{"compound": "GaN (0001) surface, 2×2, Ga adatoms, otherwise adsorbate-free", "system": "neutral Sc atom on Ga's site, 1.05 nm² simulation cell", "method": "r²SCAN+rVV10", "remark": "this method missed its lab check", "segregation energy from the fifth atomic layer to an adatom's place (negative if favourable) [eV]": 2.60, "segregation energy from the fifth atomic layer to the top atomic layer (a site that bears an adatom) (negative if favourable) [eV]": 0.27, "segregation energy from the fifth atomic layer to the top atomic layer (a threefold site) (negative if favourable) [eV]": -0.80, "energy of segregation to atomic layer 3 from atomic layer 5 (negative values favor segregation) [eV]": -0.08}
{"compound": "GaN (0001) surface, 2×2, Ga adatoms, otherwise adsorbate-free", "system": "neutral Mg atom on Ga's site, 1.05 nm² simulation cell", "method": "rev-vdW-DF2//r²SCAN+rVV10", "remark": "r2SCAN+rVV10 missed its lab check; the polar slab has an unscreened field", "segregation energy from the fifth atomic layer to an adatom's place (negative if favourable) [eV]": 0.72, "segregation energy from the fifth atomic layer to the top atomic layer (a site that bears an adatom) (negative if favourable) [eV]": -0.36, "segregation energy from the fifth atomic layer to the top atomic layer (a threefold site) (negative if favourable) [eV]": -0.57, "energy of segregation to atomic layer 3 from atomic layer 5 (negative values favor segregation) [eV]": -0.18}
{"compound": "GaN (0001) surface, 2×2, Ga adatoms, otherwise adsorbate-free", "system": "neutral Si atom on Ga's site, 1.05 nm² simulation cell", "method": "r²SCAN+rVV10", "remark": "this method missed its lab check; the polar slab has an unscreened field", "segregation energy from the fifth atomic layer to an adatom's place (negative if favourable) [eV]": 0.64, "segregation energy from the fifth atomic layer to the top atomic layer (a site that bears an adatom) (negative if favourable) [eV]": -0.03, "segregation energy from the fifth atomic layer to the top atomic layer (a threefold site) (negative if favourable) [eV]": 0.14, "energy of segregation to atomic layer 3 from atomic layer 5 (negative values favor segregation) [eV]": -0.57}
{"compound": "InN (0001) surface, 2×2, In adatoms, otherwise adsorbate-free", "system": "neutral Mg atom on In's site, 1.30 nm² simulation cell", "method": "HSE06-D3(BJ)//r²SCAN+rVV10", "remark": "r2SCAN+rVV10 missed its lab check; the polar slab has an unscreened field", "segregation energy from the fifth atomic layer to an adatom's place (negative if favourable) [eV]": 1.36, "segregation energy from the fifth atomic layer to the top atomic layer (a threefold site) (negative if favourable) [eV]": -0.46, "energy of segregation to atomic layer 3 from atomic layer 5 (negative values favor segregation) [eV]": -0.20}
{"compound": "clean GaN(0001)-2×2 with Ga adatoms, strained by −3.0% in its plane", "system": "neutral In atom on Ga's site, 0.99 nm² simulation cell", "method": "rev-vdW-DF2//r²SCAN+rVV10", "remark": "r2SCAN+rVV10 missed its lab check", "segregation energy from the fifth atomic layer to an adatom's place (negative if favourable) [eV]": -1.75, "segregation energy from the fifth atomic layer to the top atomic layer (a site that bears an adatom) (negative if favourable) [eV]": -0.94, "segregation energy from the fifth atomic layer to the top atomic layer (a threefold site) (negative if favourable) [eV]": -0.78, "energy of segregation to atomic layer 3 from atomic layer 5 (negative values favor segregation) [eV]": -0.06}
{"compound": "clean GaN(0001)-2×2 with Ga adatoms, strained by +3.0% in its plane", "system": "neutral Al atom on Ga's site, 1.11 nm² simulation cell", "method": "rev-vdW-DF2//r²SCAN+rVV10", "remark": "r2SCAN+rVV10 missed its lab check", "segregation energy from the fifth atomic layer to an adatom's place (negative if favourable) [eV]": 2.14, "segregation energy from the fifth atomic layer to the top atomic layer (a site that bears an adatom) (negative if favourable) [eV]": 0.60, "segregation energy from the fifth atomic layer to the top atomic layer (a threefold site) (negative if favourable) [eV]": 0.34, "energy of segregation to atomic layer 3 from atomic layer 5 (negative values favor segregation) [eV]": -0.10}